With r2SCAN+rVV10, we obtain for the band of the antisymmetric C-H stretch of CH3 bonded to C (2 modes per cell) at the reacting site before the step O-Ru(EtCp)* + N2H4 → O-Ru(NHNH2)* + EtCpH (earlier: Ru(EtCp)(dmpd) binds at O-H and loses dmpd as Hdmpd; dmpd = 2,4-dimethylpentadienyl) on (101) surface of α-cristobalite SiO₂ with 4.9 Q³ silanols/nm² (1.6 nm² per periodic cell) a mean length of the stretching bonds of 1.092 Å and a Cartesian force constant between the bond's two atoms (along the bond) of 30.0 eV/Å².